First-principles data

At the rev-vdW-DF2//r2SCAN+rVV10 level, the reaction H2 → H* + H* (dissociative adsorption) on pristine α-quartz SiO₂(0001) reconstructed to close the surface with siloxane bridges (computational cell spanning 1.44 nm^2) (remark: not checked against measurements) shows an adsorption energy prior to reaction (negative values indicate binding) of -0.05 eV and a ΔE from isolated reactants to the product in its lowest-energy configuration found of 0.29 eV.